Computed values

Formula, Case, Theory, Remark, Result
gaseous zirconium tetrachloride (ZrCl4), "Zr atom (bonded to 4 Cl), isolated molecule", RPBE ΔSCF on r2SCAN+rVV10 geometries, "its lab check passed, but lacked some of these elements; its calibration, in a metal, may not carry over; less sure for a transition metal in a compound", "core-level Zr 3d5/2 binding energy (from the vacuum level, calibrated to one measured line) 188.99 eV"
non-crystalline In–Ga–Zn oxide with [In]:[Ga]:[Zn] = 2:1:1, "Zn atom (bonded to 4 O; 2.77 Å from the defect) at interstitial H (charge +1; as a hydroxyl; nearest metals Ga at 2.3 Å, Zn at 2.5 Å, In at 2.7 Å, Ga at 2.7 Å and Zn at 2.8 Å)", r²SCAN, such values missed their lab check; a learned potential made the glass, quadrupole coupling C_Q of ⁶⁷Zn -29.9 MHz; field-gradient asymmetry η 0.47
"missing oxygen atom in amorphous In-Ga-Zn oxide with In, Ga and Zn in the atomic ratio 1:3:6", "32 electron-trapping sites sampled, Fermi level at the CBM", DD-PBE0, a learned potential made the glass; not checked against measurements, share of sites whose stable charge is 0 97 %; share of sites whose stable charge is +2 3 %
dissociation of adsorbed MoO2F into adsorbed MoO2 and F on Si-precovered Mo(110) (16.9 Si atoms per nm²), surface cell area 1.12 nm², harmonic transition-state theory on optB88-vdW//rev-vdW-DF2, "the same calculation in rev-vdW-DF2 missed its lab check on clean surfaces' barriers; the barrier may be too high, as the path starts above the reactants' lowest state", "log10 of the backward rate constant in s⁻¹ (300 °C, per site at unit coverages) 2.5"
bare Rh(111), "C atom (in CO; bonded to O, and to 3 Rh of the surface; one of 2 alike) of reacted dicobalt hexacarbonyl tert-butylacetylene (split into C10H10Co2O4 (on Rh) and 2 × CO (on Rh)), coverage 1.01 per nm²", RPBE ΔSCF on r2SCAN+rVV10 geometries, "its lab check passed, but had no case like this; other products may be lower", "core-level C 1s binding energy (from the Fermi level, calibrated to one measured line) 285.20 eV"
H-terminated AlN(0001)-(2×2) with N adatoms, "reaction Al(CH3)3(g) + H* → Al(CH3)2* + CH4(g) (exchange with a surface group; the molecule's C atom bonds to the surface group's H atom, and the rest of the molecule stays on the surface) at a surface N adatom, 1.00 nm² surface cell", transition-state theory on HSE06-D3(BJ)//r2SCAN+rVV10, not checked against measurements, "log10 of the rate of crossing the barrier in s⁻¹ (from the gas at 1 Torr, per free site, 1100 °C) 1.2; log10 of the rate of crossing the barrier in s⁻¹ (from the gas at 1 Torr, per free site, 1350 °C) 1.1; log10 of the rate of crossing the barrier in s⁻¹ (from the gas at 1 Torr, per free site, 1600 °C) 1.0; log10 of the rate constant of crossing the barrier in s⁻¹ (from an intermediate, 1100 °C) 7.3; log10 of the rate constant of crossing the barrier in s⁻¹ (from an intermediate, 1350 °C) 8.1; log10 of the rate constant of crossing the barrier in s⁻¹ (from an intermediate, 1600 °C) 8.8"
gas-phase reaction Hf(OMe)3(OEt) → Hf(OMe)3 + OEt, -, CCSD(T)//PBE0-D3(BJ), not checked against measurements, bond dissociation enthalpy at 298 K 498.4 kJ/mol
gaseous CoF3⁻, "quartet, anion of: cobalt trifluoride", ωB97X-D3(BJ), -, Hirshfeld charge on the Co atom 0.31 e; Hirshfeld charge on each F atom -0.44 e; Hirshfeld spin population on the Co atom 2.71; Hirshfeld spin population on each F atom 0.09